Simulation summary

At the LAK on r2SCAN geometries level, an In atom (bonded to 6 O; 3.19 Å from the defect) at interstitial H (charge +1; as a hydroxyl; nearest metals In at 2.4 Å, In at 2.6 Å, Ga at 2.9 Å, In at 3.0 Å and Ga at 3.1 Å) in a-InGaZnO4 (remark: such values missed their lab check, which had only other elements; a learned potential made the glass) shows a ¹¹⁵In quadrupolar coupling constant C_Q of -154 MHz.